ClF₃ adsorption complex on clean Al(111), coverage 0.91 per nm², reacted: split into Cl (on Al) and 3 × F (on Al), 3 Cl-F bonds opened by r²SCAN+rVV10 -> adsorption-induced work function change 0.69 eV